Calculated properties

- PdLaP [No. 194]: DFT-r2SCAN enthalpy of formation -1.4 eV atom⁻¹
- GaTa₂C MAX phase, spin-unpolarized: DFT-r2SCAN enthalpy of formation -0.6 eV atom⁻¹
- CdI2-type GeI₂: r2SCAN+U+rVV10 enthalpy of formation -0.3 eV atom⁻¹ [expt.: formation enthalpy -92 kJ/mol (298 K)]
- Ruddlesden-Popper Sr2TiO4 [I4/mmm]: DFT-r2SCAN self-trapped hole (STH) binding energy 0.52 eV, depth of the in-gap state of the self-trapped hole 1.59 eV